Computed values

crystal & space group & method & density [g/cc] & cohesive energy E$_{c}$ [eV per atom] \\
\hline
Cs$_{2}$KYF$_{6}$ (cesium potassium yttrium fluoride) & P2$_{1}$/c, monoclinic & r2SCAN & 4.02 & 4.76 \\